Computed values

Crystal; Case; Method; Remark; Result
substrate-free ZrO2 film 6 cation layers thick, cut parallel to the (110) plane of the tetragonal P42/nmc crystal; H2O adsorbed on both surfaces at 2 per 26 Å² each, indexed to lattice parameters 3.6, 3.6 and 5.2 Å; r2SCAN+rVV10; not checked against measurements; "mean cation–OH bond distance for 2-fold coordinated OH at the surface 2.23 Å; avg. OH Bader charge (at the surface, bound to 2 cations) -0.69 e"
a free-standing (010) film of 6 cation layers cut from monoclinic (P21/c) Hf0.5Zr0.5O2; Hf and Zr in alternate planes, with 1 HCl taken up on each face per 27 Å² cell; r2SCAN+rVV10; "not checked against measurements; sensitive to the arrangement of H"; "avg. bond length of OH bound to 2 cations (higher-E_vac face) 2.14 Å; mean q_Bader of OH bound to 2 cations (face with higher E_vac) -0.67 e"